Crystal & Symmetry & System & Theory & Remark & Result \\
\hline
am-SiO2 with a surface OH concentration of 4.1 per nm² & - & Si atom (in Cl4HOSi2; bonded to O, Cl and Si, and to O of the surface) of the adsorbed product of the step O-Si(SiCl3)Cl2* + H2O → O-Si(SiCl3)Cl(OH)* + HCl (earlier: Si2Cl6 binds at O-H and loses Cl as HCl; SiCl3 = trichlorosilyl), coverage 0.69 per nm² & HSE06 ΔSCF on r²SCAN+rVV10 geometries & not checked against measurements; one small patch, and a learned potential made the glass; the surface is metastable, as it has a lower form; the product may have lower forms & Si 2p3/2 XPS chemical shift referenced to the Si atom bonded to Si and 3 Cl in the free Si2Cl6 molecule -1.13 eV \\
WC & #187 & Co diffusion by exchange with a vacancy, on C's site, paired with a vacancy of C & optB86b-vdW on r²SCAN geometries & not checked against measurements; activation energies built on it missed their lab check & migration barrier within the (001) plane 3.10 eV; upper limit on the migration energy for diffusion in all three dimensions 4.75 eV; highest transition-state energy among the impurity hops, referenced to the ground-state impurity–vacancy complex 3.10 eV \\
InGaZnO4 (R3m) with Al on 4% of the Zn sites (4.9×10²⁰ cm⁻³) & - & crystal with Ga and Zn in separate layers, periodic array of neutral dopants, at the undoped r2SCAN lattice, no spin-orbit coupling & TASK on r²SCAN geometries & not checked against measurements & ratio of free-electron concentration to dopant concentration 1 \\
amorphous In-Ga-Zn oxide (In:Ga:Zn = 1:2:1) & - & Ga atom (bonded to 5 O; 2.56 Å from the defect) at interstitial H (charge -1; as a hydroxyl; nearest metals Ga at 2.5 Å, Ga at 2.6 Å, Ga at 2.9 Å, Ga at 3.0 Å and Zn at 3.2 Å) & LAK on r²SCAN geometries & such values missed their lab check; a learned potential made the glass; metals trap two of the electrons, and in HSE06 such forms are almost never as stable as charge +1 & ⁷¹Ga C_Q -12.7 MHz \\
amorphous InGaZnO4 of low density (4.75 g/cm³) & - & O atom (bonded to 1 In and 2 Ga; to 1 In, 2 Ga and 1 Zn without the defect; 2.89 Å from the defect) at an O vacancy (charge +2; the missing O was bonded to 2 Ga and 1 Zn; nearest metals Ga at 2.5 Å, Ga at 2.9 Å, Zn at 3.0 Å, Ga at 3.6 Å and In at 3.8 Å) & HSE06 on r²SCAN geometries & such values missed their lab check; a learned potential made the glass & electric quadrupole coupling constant C_Q of the O-17 nucleus -3.90 MHz \\
electron-induced dipolar dissociation of gaseous SbOF2 into O⁻ and SbF2⁺ & - & - & r²SCAN-D4//ωB97X-D3(BJ) & not checked against measurements & 0 K thermochemical limit for the reaction 10.55 eV \\
hydroxylated monoclinic HfO2(-111) with 2.3 terminal and 2.3 bridging OH/nm² & - & reaction O-H* + Si2Cl6 → O-Si(SiCl3)Cl2* + HCl (first ligand exchange; SiCl3 = trichlorosilyl), 1.31 nm² cell & transition-state theory on RPBE//r²SCAN+rVV10 & r2SCAN+rVV10 missed its lab check on barriers; a higher saddle may lie on the way; the saddle may be that of another motion & log10[k(100 °C)/s⁻¹], starting from an intermediate 4.3; log10[k(200 °C)/s⁻¹], starting from an intermediate 6.2; log10[k(300 °C)/s⁻¹], starting from an intermediate 7.4; log10[k(400 °C)/s⁻¹], starting from an intermediate 8.3 \\
AlSb & F-43m & Cu on Al's site, charge -2, no free-carrier scattering, 1e20 defects/cm³ & PBEsol (partly with r²SCAN force constants) + T-matrix and Boltzmann transport & the same calculation in r2SCAN missed its lab check on dopants that give free carriers & average phonon-defect scattering rate at 0.5 THz due to the mass difference only 0.0079 ns⁻¹; average phonon-defect scattering rate at 1 THz due to the mass difference only 0.20 ns⁻¹; average phonon-defect scattering rate at 1.5 THz due to the mass difference only 3.9 ns⁻¹; average phonon-defect scattering rate at 2 THz due to the mass difference only 6.7 ns⁻¹; average phonon-defect scattering rate at 3 THz due to the mass difference only 1.7 ns⁻¹ \\
clean Rh(111) & - & reaction aniline → C6H6N* + H* (by C-H scission), 0.99 nm² cell & r²SCAN+rVV10 & r2SCAN+rVV10's magnetism here may be an artefact & atoms-in-molecules (AIM) charge of the reacting C atom at the transition state -0.15 e; atoms-in-molecules (AIM) charge of the reacting H atom at the transition state -0.01 e \\
the gas-phase reaction BH2(vinyl) → BH + C2H4 & - & - & CCSD(T)//PBE0-D3(BJ) & not checked against measurements & ΔH_rxn at 298 K 356.2 kJ mol⁻¹ \\
bare NiSi(010), in the setting Pnma, whose b is the shortest axis & - & surface Ni atom (bonded to H and 4 Si, and to Si of the adsorbate; 0.2 Å above the adsorbate-free surface's top heavy atom; one of 2 alike) beside intact adsorbed trisilylamine, coverage 0.89 per nm² & PBEsol ΔSCF on r²SCAN+rVV10 geometries & its lab check passed, but had no case like this; the thin slab distorts; the surface is metastable, as it has a lower form; partly dissociated, with a bond stretched by over 18%; at best metastable, as a reacted form is lower & Ni 2p3/2 binding energy shift relative to the substrate peak 0.01 eV \\
interstitial H near the interface of HfO2/SiO2 on Si0.75Ge0.25(001) strained to Si & - & 1.6 Å into the amorphous SiO2 from interface 4, the lower (001) face of Si0.75Ge0.25 against SiO2, bonded to 1 O at charge +1, bonded to 1 Si at charge -1, Fermi level at the VBM of Si0.75Ge0.25, against H2 molecules & HSE06 & one site in one model; probably a metastable form; not checked against measurements & ΔH_f (q = -1) 1.78 eV \\
gas-phase dissociation AlMe2(nBu) → AlMe2 + nBu & - & - & PBE0-D3(BJ)//ωB97X-D3(BJ) & not checked against measurements & bond dissociation energy at 0 K 3.19 eV \\
clean W(110) & - & C atom (bonded to 3 H and Si; one of 3 alike) of intact adsorbed SiMe3Cl, coverage 0.88 per nm² & PBEsol ΔSCF on r²SCAN+rVV10 geometries & its lab check passed, but had no case like this; at best metastable, as a reacted form is lower & Fermi-referenced C 1s XPS binding energy calibrated to a single measured peak 284.35 eV \\
Si(100)-(2×1) surface with one NH2 and one H per dimer and all NH2 groups aligned on one side of the row & - & reaction Si-H* + aniline → Si-NHPh* + H2, 1.18 nm² cell & ωB97M-V//r²SCAN+rVV10 & not checked against measurements & reaction energy to the adsorbed products, relative to the separated reactants -0.63 eV; ΔE_rxn (separated reactants → separated products) -0.54 eV; E_des of the gaseous product 0.09 eV \\
an O vacancy with added S near the interface of amorphous Al2O3 on amorphous InGaZnO4 & - & 2.4 Å into the amorphous InGaZnO4 from interface 1 & TASK & one site in one model; shallow levels aren't counted; includes a wider rearrangement of the stack & most stable defect charge state with the Fermi energy at the amorphous InGaZnO4 valence-band edge 4 e; equilibrium charge state at E_F = E_C in a-InGaZnO4 0.00 e \\
dissociative electron attachment to gas-phase CrO2I2 yielding I⁻ and CrO2I & - & - & CCSD(T)//ωB97X-D3(BJ) & not checked against measurements; some of this molecule's thresholds have a large triples correction; spin-contaminated & 0 K thermochemical limit for the reaction -0.66 eV \\
adatom on Co(0001) & - & added Co atom (originally bonded to 3 Co) carrying 1 acac, 1.31 nm² cell & r²SCAN+rVV10 & a state may be metastable & Bader charge of the Co atom 0.63 e; total Bader charge of the ligands -0.68 e; outward displacement of the Co atom 0.09 Å; shortest bond length between the Co atom and the surface 2.32 Å; number of unbroken bonds between the Co atom and the surface 3 \\
ligand substitution [Cu(H2PO4)(H2O)5]⁺ + H2PO4⁻ → [Cu(H2PO4)2(H2O)4] + H2O in aqueous solution & - & ligand, in any protonation state: phosphate & PBE0-D3(BJ)/SMD//B3LYP-D4 with no outer waters & the same calculation in ωB97M-V/SMD missed its lab check; the method's mean absolute error on like measurements is 8.8 log units & decadic logarithm of the complexation constant at 25 °C 8.4 \\
TiN(111) capped with a complete F layer in place of the next N layer & - & reaction F* + BuSH → SBu* + HF (BuSH = butanethiol), 0.93 nm² cell, gas at 10 Pa & transition-state theory on rev-vdW-DF2//r²SCAN+rVV10 & this method missed its lab check on sticking probabilities & Arrhenius E_a of the reaction from the adsorbed state at 250 °C 1.63 eV; log10 of the forward rate constant from the adsorbed state (s⁻¹) at 250 °C -4.6; log10 of the backward rate constant (s⁻¹) at 250 °C -2.7; log10 of the probability of reaction per gas-surface collision at 250 °C -18.7 \\
Ga-P bond-breaking step in wet etching of GaP (modeled by the Ga(OH)2(H2O)-PH2 cluster) by liquid water & - & 1 further explicit water, in pure water, hydrolysis & LC-ωPBE-D3(BJ)/SMD//B3LYP-D4 & this method missed its lab check; includes the metal's uptake of water; the metal may hold too few waters & Gibbs free energy of the reactant complex relative to the separated reactants at 25 °C 2.1 kJ mol⁻¹; Gibbs energy of the first transition state relative to the separated reactants (3 H transfers, 25 °C) 60.7 kJ/mol; G_rel of the intermediate (bond retained, no new ligand but H₂O on the metal, T = 25 °C, isolated reactants as zero) 9.6 kJ mol⁻¹; Gibbs energy of the second transition state relative to the separated reactants (Ga-O forms and Ga-P breaks, 25 °C) 50.2 kJ/mol; product-complex free energy at 25 °C, referenced to the free reactants 3.9 kJ mol⁻¹ \\
Lu-substituted wurtzite Al0.75Sc0.25N (12.5% cation-site substitution) & - & stress-free, one quasi-random Al30Sc12Lu6N48 cell, lowest unconstrained path found for polarization reversal in 48 formula units & HSE06 on r²SCAN+rVV10 geometries & not checked against measurements & barrier height for polarization switching 56.1 meV per formula unit \\
baddeleyite (ZrO2) & - & Cr-on-Zr substitution & DD-RSH-CAM & this method missed its lab check & q_max (stable charge states) 2 e; lowest stable charge state -2 e \\
Si-Si bond cleavage in Si(SiH3)2(OH)-SiH3 (a cluster model of silicon) by H2F3⁻ in aqueous solution & - & 3 further explicit waters, etchant at 1 mol/L, associative path & ωB97M-V/C-PCM//B3LYP-D4 & this method missed its lab check & ΔG‡(25 °C, largest rise from reactants or any earlier minimum) 82.5 kJ mol⁻¹; log10 of the Eyring rate constant per bond (s⁻¹) at 25 °C and 1 M etchant -1.7 \\
amorphous Ga-Zn mixed oxide with a molar Ga-to-Zn ratio of 1:1 & - & O atom (bonded to 2 Ga and 1 Zn; 3.00 Å from the defect) at an O vacancy holding one H (charge +1; as H on metal; the missing O was bonded to 2 Ga and 2 Zn; nearest metals Zn at 1.8 Å, Zn at 2.0 Å, Ga at 2.5 Å, Zn at 3.0 Å and Ga at 3.0 Å) & LAK on r²SCAN geometries & such values missed their lab check; a learned potential made the glass & electric quadrupole coupling constant C_Q of the O-17 nucleus 4.40 MHz \\
reaction NbF5(PH3)(g) + e⁻ → NbF5(g) + PH3⁺(g) + 2e⁻ & - & - & PBE0-D3(BJ)//ωB97X-D3(BJ) & not checked against measurements & 0 K thermochemical limit for the reaction 10.21 eV \\
third intermediate in the aqueous cleavage of the Si-N bond of Si(NH2)3-NHBH2 (a cluster model of SiBN) by HF with H3O⁺ & - & 3 further explicit waters, etchant at 1 mol/L, its parts already together, associative path; at this point: adduct & ωB97M-V/SMD//B3LYP-D4 & - & Wiberg bond index of the Si–N bond to the leaving group 0.75; IAO charge on the central Si atom 1.78 e; q_IAO(leaving N) -0.95 e; Wiberg index of the Si–O bond just formed 0.78 \\
a-InGaZnO (In:Ga:Zn = 2:1:1) & - & O atom (bonded to 2 In and 1 Ga; 3.66 Å from the defect) at an O vacancy holding one H (charge -1; as H on metal; the missing O was bonded to 2 In and 1 Ga; nearest metals In at 1.9 Å, Ga at 2.1 Å, In at 2.3 Å, Zn at 2.7 Å and Zn at 3.2 Å) & LAK on r²SCAN geometries & such values missed their lab check; a learned potential made the glass; it may ionize in a larger cell; metals trap two of the electrons, and in HSE06 such forms are almost never as stable as charge +1 & electric quadrupole coupling constant C_Q of the O-17 nucleus 5.43 MHz \\
Cu(110) slab, initially bare, with Br surface coverage of 5.6 atoms per square nanometre & - & reaction HBr(g) → Br(surface) + 1/2 H2(g), 0.72 nm² cell & r²SCAN+rVV10 & this method missed its lab check & ΔE_r averaged over coverage from 0 to this value -1.89 eV \\
reaction SnFBr⁺(g) → SnBr⁺(g) + F(g) & - & - & ωB97M-V//ωB97X-D3(BJ) & not checked against measurements & 0 K dissociation energy 2.03 eV \\
dissociation of adsorbed SiH2 into SiH* and H* on Si-terminated t-WSi2(112) (tetragonal) & - & - & r²SCAN+rVV10//rev-vdW-DF2 & not checked against measurements & reaction energy relative to isolated adsorbed species, without coadsorbate interactions -0.27 eV \\
the reactant complex of the gas-phase abstraction Ir(EtCp)(chd) + OH → Ir(cyclo[CH2CHCHCHCHCH])(EtCp) + H2O & - & doublet; chd: 1,3-cyclohexadiene & r²SCAN-D4//ωB97X-D3(BJ) & not checked against measurements & enthalpy relative to the separated reactants at 298 K -130.7 kJ mol⁻¹ \\